First-principles data

ωB97X-V gives the oxidative addition reaction RuCl₂(CO)₂ + SiH₂Cl₂ → Ru(SiH₂Cl)Cl₃(CO)₂ in the gas phase (remark: a species has a lower, rearranged form; a species is a high-lying triplet, not what would really form) a Si···Cl distance for the cleaved bond in the product of 3.27 Å, a Mayer bond order between the formerly bonded Si and Cl atoms in the product of 0.00, a distance between the newly bonded Ru and Si atoms in the product of 2.40 Å, a Mayer bond order (MBO) of the newly formed Ru–Si bond in the product of 0.82, a distance between the newly bonded Ru and Cl atoms in the product of 2.25 Å and a Mayer bond order (MBO) of the newly formed Ru–Cl bond in the product of 1.12.
ωB97X-D3(BJ) predicts that the reactant complex of the gas-phase silylation RhCl3 + Si2Cl6 → Rh(SiCl3)Cl2 + SiCl4 (singlet) has a Si-Cl internuclear distance for the bond formed in going from reactants to products of 3.17 Å and a MBO of the Si–Cl bond that forms in the reaction of 0.10.
ωB97X-D3(BJ) gives the gas-phase protolysis SiHCl(NH2)2 + NH3 → SiH(NH2)3 + HCl a r(Si–Cl) of the reacting bond in the first reactant of 2.07 Å, a BO_Mayer(Si–Cl) of the reacting bond in reactant 1 of 1.10, a Hirshfeld charge q_Si in reactant 1 of 0.41 e, a length of the hydrogen–nitrogen bond that reacts in the second reactant of 1.01 Å and a Mayer bond order of the reacting H-N bond in the second reactant of 1.00.
ωB97X-D3(BJ) gives the protolytic elimination of HCl from SiHCl₃ + CH₃CH₂OH to form SiHCl₂OCH₂CH₃ in the gas phase a r(Si–Cl) of the reacting bond in the first reactant of 2.03 Å, a BO_Mayer(Si–Cl) of the reacting bond in reactant 1 of 1.22, a Hirshfeld charge q_Si in reactant 1 of 0.35 e, a length of the hydrogen–oxygen bond that reacts in the second reactant of 0.96 Å and a Mayer bond order of the reacting H-O bond in the second reactant of 0.98.
B3LYP-D4/C-PCM predicts that the intermediate in the aqueous cleavage of the Si-Cl bond of Si(SiH3)3-Cl (a cluster model of silicon after a halogen's etch) by OH⁻ (4 further explicit waters, etchant at 1 mol/L, associative path; at this point: adduct) has a Si(central)–Cl(leaving) bond length of 2.690 Å, a length of the new Si-O bond of 1.831 Å and an angle θ between the newly formed bond and the bond to the leaving group (LG) of 178 °.
ωB97X-D3(BJ) predicts that the gas-phase silylation ScCl3 + Si2Cl6 → Sc(SiCl3)Cl2 + SiCl4 has a r(Si–Cl) for the bond formed in the second product of 2.02 Å, a MBO(Si–Cl) for the new bond in the second product of 1.25 and a net charge on Si in the second product from Hirshfeld population analysis of 0.34 e.
ωB97X-D3(BJ) gives the transition state of the gas-phase ligand exchange SiHCl2CH3 + Al(CH3)3 → SiHCl(CH3)2 + Al(CH3)2Cl (singlet path) a Si···Cl separation in the bond undergoing cleavage of 2.32 Å, a Mayer bond order for the Si-Cl bond being cleaved of 0.65, an Al···C separation in the bond undergoing cleavage of 2.11 Å, a Mayer bond order for the Al-C bond being cleaved of 0.54, a forming Si–C bond length of 2.19 Å and a Mayer bond order (MBO) of the Si–C bond being formed of 0.63.
ωB97X-D3(BJ) predicts that the transition state of the gas-phase ligand exchange InCl3 + SiH2I2 → InCl2I + SiH2ClI (singlet path) has a forming Si–Cl bond length of 2.34 Å and a Mayer bond order (MBO) of the Si–Cl bond being formed of 0.67.
ωB97X-D3(BJ) gives the gas-phase protolysis SiBr3Cl + HCl → SiBr2Cl2 + HBr a length of the newly formed Si–Cl bond in the first product of 2.02 Å, a Mayer's bond order for the new silicon-chlorine bond in the first-listed product of 1.26, a Hirshfeld atomic charge of silicon in product 1 of 0.30 e, a r(H–Br) for the bond formed in the second product of 1.42 Å and a MBO(H–Br) for the new bond in the second product of 0.99.